| Crystal | Space group | System | Functional | AMSET input longitudinal modulus [GPa] |
|---|---|---|---|---|
| monoclinic AgAuSc₂O₄ | P2/m, no. 10 | temperature: 300, carriers: holes, doping: 19 | strained cells' stresses (r2SCAN+rVV10) | 204 |